crystal & system & functional & remark & result \\
\hline
amorphous In-Ga-Zn-O (In:Ga:Zn = 1:1:2) & O atom (bonded to 2 In and 1 Ga; 2.82 Å from the defect) at interstitial H (charge +1; as a hydroxyl; nearest metals Ga at 2.5 Å, In at 2.6 Å, In at 2.7 Å, Ga at 2.9 Å and Zn at 3.0 Å) & HSE06 on r2SCAN geometries & such values missed their lab check; a learned potential made the glass & quadrupole coupling C_Q of ¹⁷O 5.59 MHz \\
interfacial Ge in the Ru(0001)/Ti-TiN(111) coincidence interface (Ti-terminated TiN) & interfacial solute density of one atom per 1.01 nm², 16:13 surface cells in coincidence at 13.9°, TiN side strained by 0.3% and 0.3% & RPBE & the same calculation in r2SCAN missed its lab check; an idealized interface, with no sites tried inside the TiN; the conductor would break within itself first & Rice-Wang change in the work of separation per solute atom (negative if embrittling) (solute on the TiN fracture surface) -0.49 eV \\
Si(111), with one H on each top Si atom, then modified (added HCl: 3.5 per nm²) & recoil ejection of SiH3 from the surface, kick along the outward normal to the group SiH3 as a whole, which has 1 Si-Si bond to the surface and whose Si lies 0.89 Å below the highest atom, 1.15 nm² cell at 0 K, one trajectory after a recoil of 3.985 eV & r2SCAN molecular dynamics & - & largest displacement in the slab (as the SiH3 comes clear) 1.64 Å \\
reactant complex of the gas-phase abstraction W((CH3)3CN)2(N(CH3)2)2 + H → W((CH3)3CN)2(CH3NCH2)(N(CH3)2) + H2 & multiplicity: doublet & r2SCAN-D4//ωB97X-D3(BJ) & not checked against measurements & enthalpy at 298 K relative to the separated reactants -58.0 kJ/mol \\
La$_2$Si$_2$O$_7$ in the amorphous state & reaction Si-O + HF → Si-F + H-O of one molecule with one Si-O bond, at one 1.61 Å bond between the attacked Si (bonded to 4 O) and the leaving O (bonded to 1 Si and 2 La, at 121° and 125° to the bond), selected for its low transition state & PBE0-D3(BJ) on r2SCAN+rVV10 geometries & the same calculation in r2SCAN+rVV10 missed its lab check on reaction energies; a learned potential made the glass; other bonds change too; the search is unsure in glasses with a metal; the attacked bond doesn't fully break & reaction energy (from the free gas and the empty glass, negative if favourable) -0.51 eV \\
near-interface nitrogen vacancy in the hBN/monolayer WSe$_2$ heterostructure & 5.1 Å into the h-BN from interface 1, at a site bonded to 3 B & r2SCAN+rVV10 & one site in one model; shallow levels aren't counted; includes a wider rearrangement of the stack & stable charge across the gap of monolayer WSe2 1 e \\
gaseous SnH2Me & name: dihydrido(methyl)tin & binary-encounter-Bethe (BEB) theory on G0W0 levels//ωB97X-D3(BJ) & not checked against measurements & total electron-impact ionization cross section at 10 eV 0.353 Å²; total electron-impact ionization cross section at 12 eV 0.920 Å²; total electron-impact ionization cross section at 15 eV 2.19 Å²; total electron-impact ionization cross section at 20 eV 4.45 Å²; total electron-impact ionization cross section at 30 eV 7.13 Å²; total electron-impact ionization cross section at 50 eV 8.66 Å² \\
non-crystalline In-Zn oxide of metal composition In:Zn = 5:1 & O atom (bonded to 1 In and 2 Zn at 1.92 to 2.04 Å), defect-free quenched configuration #7 & r2SCAN with semicore states & such values missed their lab check; a learned potential made the glass & quadrupole coupling C_Q of ¹⁷O -2.83 MHz \\
initially bare Cu2O(111), after adsorbing 0.8 HBr per nm² & 1.24 nm² cell & rev-vdW-DF2//r2SCAN+rVV10 & a rebuilt layer, which a real surface needn't reach; its electronic state is in doubt & shift of the vacuum level from the unmodified surface (against the potential deep in the slab) -0.09 eV \\
reaction Si3H8* → SiH3SiH2* + SiH3* on Ni-terminated δ-Ni2Si(100) (axes b < a < c) precovered with 5.7 CO per nm² & periodic surface cell of 1.05 square nanometres & optB88-vdW//rev-vdW-DF2 & the same calculation in rev-vdW-DF2 missed its lab check on clean surfaces' barriers; the barrier may be too high, as the path starts above the reactants' lowest state & energy of the transition state relative to the gas-phase reactant -0.45 eV \\
surface-fluorinated monoclinic HfO$_2$(001) bearing 7.6 bridging fluorine atoms per square nanometer & surface Hf atom (bonded to 4 O and 2 F, and to C of the adsorbate; 1.1 Å below the adsorbate-free surface's top heavy atom) beside intact adsorbed SiMe3(NHSiMe3), areal coverage of 0.95 per square nanometer & r2SCAN ΔSCF on r2SCAN+rVV10 geometries & its lab check passed, but had no case like this; one of several forms of this termination; the surface is metastable, as it has a lower form; less sure for a transition metal in a compound & initial-state part of the Hf 4f7/2 shift (relative to the substrate's own line) -0.05 eV \\
conversion of CH$_3$C(O)OOH and SiF(OH)$_2$(CH$_3$) to CH$_3$COOH and SiF(OH)$_2$(OCH$_3$) in an aqueous medium & 1 M undissociated species in pure water, implicit solvent only & LC-ωPBE-D3(BJ)/SMD//B3LYP-D4 & checked against only a few measurements & Gibbs energy of reaction at 25 °C -323.7 kJ/mol \\
amorphous In-Ga-Zn oxide (In:Ga:Zn = 2:1:1) & O atom (bonded to 1 In, 1 Ga and 1 Zn; 3.40 Å from the defect) at an O vacancy holding one H (charge -1; as H on metal; the missing O was bonded to 1 Ga and 2 Zn; nearest metals Zn at 1.6 Å, Ga at 1.6 Å, Zn at 2.6 Å, Zn at 2.7 Å and Zn at 3.4 Å) & DFT (r2SCAN) & not checked against measurements; a learned potential made the glass; it may ionize in a larger cell; metals trap two of the electrons, and in HSE06 such forms are almost never as stable as charge +1; without the cell's charged background, about 0.2 eV higher per unit of positive charge; with the core hole its sign may differ & initial-state O 1s binding-energy shift (relative to its element's mean in the defect-free film) -0.38 eV; initial-state O 1s binding-energy shift (relative to the same atom without the defect) -0.11 eV \\
perovskite CaTiO3 with 4 Sr for Ca and 4 Hf for Ti in 8 formula units & one quasi-random cell, stress-free, space group P1 & DD-PBE0 on r2SCAN+rVV10 geometries & not checked against measurements & calculated band gap 4.52 eV \\
non-crystalline In-Ga oxide of metal composition In:Ga = 1:5 & H that isn't a hydroxyl's at an O vacancy holding one H (charge 0; with one electron trapped on metals) & HSE06 on r2SCAN geometries & not checked against measurements; a learned potential made the glass; such forms are almost never the stable ones; some sites may ionize in a larger cell; some sites aren't minima in HSE06; some sites have a separate and much higher structure than the next lower charge's & isotropic ¹H hyperfine coupling (mean over the 9 sites where it's bonded to 1 In and 1 Ga) 37 MHz \\
O replacing N at the 180° (11$\bar{2}$0) DW in wurtzite-phase GaN & armchair inversion domain boundary, defect charge state +1, one defect per 114 Å² of wall area, wall kept planar as it moves & LDA on r2SCAN+rVV10 geometries & not checked against measurements; uncorrected for its images' field, which can attract the wall & barrier for the wall to step through the defect (easier direction) 2.123 eV; barrier for the wall to step through the defect (harder direction) 2.123 eV; highest overall climb for the wall to pass the defect (easier direction) 2.447 eV; highest overall climb for the wall to pass the defect (harder direction) 2.447 eV \\
diffusion of the pair of substitutional Mn and a vacancy on Si sites along the (110) twin boundary in MnP-type NiSi & - & RPBE & not checked against measurements & segregation energy from the same defect in bulk NiSi (negative if bound) -1.29 eV \\
beta-Si$_3$N$_4$ & C$_{\mathrm{Si}}$ defect, μ$_{tot}$(q = -2) = 0 μB, μ$_{tot}$(q = -3) = 1 μB & hybrid DFT (HSE06) & one charge is never the lowest (negative U); one vibration describes it poorly; such values missed their lab check & Huang Rhys factor (charge -2, from the geometry of charge -3) 27; effective phonon energy (charge -2, along the -2/-3 configuration coordinate) 60 meV; effective phonon energy (charge -3, along the -2/-3 configuration coordinate) 54 meV; emission width at 0 K (hole capture at charge -3) 0.41 eV \\
amorphous In-Ga-Zn-O (In:Ga:Zn = 1:4:1) & Ga atom (neighbours O at 1.81, 1.86 and 1.87 Å; H at 1.63 Å; nearest metal Ga at 2.95 Å; 1.63 Å from the defect) at an O vacancy holding one H (charge +1; as H on metal; the missing O was bonded to 3 Ga and 1 Zn; nearest metals Ga at 1.8 Å, Ga at 2.0 Å, Ga at 2.4 Å, Zn at 2.6 Å and Ga at 3.6 Å) & r2SCAN ΔSCF & not checked against measurements; a learned potential made the glass; without the cell's charged background, about 0.2 eV higher per unit of positive charge & core-level Ga 2p binding-energy shift (relative to its element's mean in the defect-free film) 0.05 eV \\
densified amorphous SiO2 & reaction Si-O + H2 → Si-H + H-O of one molecule with one Si-O bond, lowest found in a search over such bonds & r2SCAN+rVV10 & this method missed its lab check on reaction energies; the glass is a bond-switching model & reaction energy (from the free gas and the empty glass, negative if favourable) 0.28 eV \\
*HCHO → *CH$_2$ + *O on CH$_2$CHCH$_2$*-precovered Rh(111), 3.0 CH$_2$CHCH$_2$* nm⁻² & periodic surface cell of 1.01 square nanometres & harmonic transition-state theory on r2SCAN+rVV10//rev-vdW-DF2 & the same calculation in rev-vdW-DF2 missed its lab check on clean surfaces' barriers; any barrier to entering the layer is left out; the slab's lower magnetic state isn't used & log10 of the reaction probability per collision from the gas (300 °C, if the layer doesn't block it) -2.0 \\
substitutional F on the O site in amorphous Ga-Zn-O (Ga:Zn = 1:5) & at an O position whose bonds measured 1.80 and 1.82 Å to Ga and 1.96 Å to Zn before the defect was introduced & DD-PBE0 & a learned potential made the glass; not checked against measurements; one site in one model; includes a lasting rearrangement of the glass & Fermi level, counted upwards from the conduction band minimum, at which the ion takes two electrons and parts into a neutral O vacancy and a distant ion (charge +1) -0.07 eV \\
bare Pt(111) & ordered monolayer of the thiol C6H5F9S (R-SH → RS* + ½ H2, R = 1H,1H,2H,2H-perfluorohexyl), 2.5 molecules per nm², 1 per cell & r2SCAN+rVV10 on rev-vdW-DF2 geometries & not checked against measurements & reaction energy per molecule (from the uncoated surface and the gas, negative if favourable) -2.41 eV; work function of the uncoated surface 5.84 eV \\
one Se atom on free-standing monolayer h-BN with a 21.8° tilt grain boundary of pentagons and heptagons containing B–B bonds & the relaxed defect's faces differ, one named the top side & r2SCAN+rVV10 & r2SCAN+rVV10 missed the one such barrier measured; bonds of the sheet break open; the atom probably desorbs more easily than it passes & barrier to pass through the sheet from where it lands (from above) 5.59 eV; barrier to pass through the sheet from where it lands (from below) 4.68 eV \\
zinc-blende GaAs & Pt$_{\mathrm{Ga}}$ defect, charge +1, spin 1, about Cs symmetry, nucleus: As with 4 Ga at 2.45 to 2.46 Å, 6.2 Å from the atom with the most spin, mean of 2 alike, the lower in isotropic coupling's size of 2 such & DD-PBE0 on HSE06 geometries & the ground state is unsure; sensitive to the k-mesh & quadrupole coupling eQVzz/h of ⁷⁵As 9.15 MHz; net spin on the atom (in its Voronoi cell) 0.037 electrons \\
one V adatom on free-standing monolayer 1H-MoS$_2$ with one Mo replaced by Re & - & r2SCAN+rVV10 & not checked against measurements; assumes that the spin changes freely; a lower state that displaces an atom of the sheet isn't counted & barrier to pass through the sheet from its deepest site 1.88 eV \\
TiSi$_2$O$_6$ in the amorphous state & one Xe atom & r2SCAN+rVV10 & not checked against measurements; a learned potential made the glass & barrier to permeation (highest point of the easiest path through the glass, relative to the free gas, median over 5 cells) 2.71 eV; barrier to permeation with zero-point energy (highest point of the easiest path through the glass, relative to the free gas, median over 5 cells) 2.73 eV \\
the second transition state in the aqueous cleavage of the Si-F bond of Si(OH)3-F by water & 2 further explicit waters, in pure water, associative path; at this point: 2 H transfers & B3LYP-D4/C-PCM & - & Si-F distance (bond to the leaving group) 1.733 Å; magnitude of the imaginary frequency 491 cm-1 \\
clean cobalt (0001) surface & ordered monolayer of the phosphonic acid C10H6F17O3P (R-PO(OH)2 → RPO3* + H2, R = 1H,1H,2H,2H-perfluorodecyl), Γ = 3.17 molecules nm⁻², 1/cell & optB88-vdW on rev-vdW-DF2 geometries & not checked against measurements & reaction energy per molecule (from the uncoated surface and the gas, negative if favourable) -2.53 eV \\
anatase (TiO$_2$) & Vac$_{\mathrm{Ti}}$ defect, μ$_{tot}$(q = -3) = 1 μB, μ$_{tot}$(q = -4) = 0 μB & DD-r2SCAN & one charge is never the lowest (negative U); from an extrapolated curve; such barriers missed their lab check, and real ones can be far lower & Marcus capture barrier (electron capture at charge -3) 0.21 eV \\
the reaction IrCp(CO)2* → Ir(cyclo[CCHCHCHCH])(CO)2* + H* on Ir(111) precovered with 7.4 O per nm² & 1.61 nm² cell & optB88-vdW//rev-vdW-DF2 & the same calculation in rev-vdW-DF2 missed its lab check on clean surfaces' barriers; the barrier may be far too high, as the path may not begin at the reactant's lowest pose; it binds differently on the clean surface & energy of the transition state less that on the clean surface, both relative to the gas 2.08 eV \\
Mn diffusion along the Σ13 (431)[-111] symmetric tilt grain boundary in fcc Cu & - & RPBE & the same calculation in r2SCAN missed its lab check & segregation energy from its most stable site in bulk Cu (negative if bound) -0.27 eV \\